Simulation summary

compound  symmetry  system  functional  remark  result
BaNd2CoS5(102) slab  I4/mcm  terminated by Nd over S, from the bulk band edges  r2SCAN  4f levels left out  ionization potential 4.90 eV
Sc3Rh5B2  P4/mbm  neutral vacancy on the boron sublattice, B-rich  r2SCAN  -  E_f 1.67 eV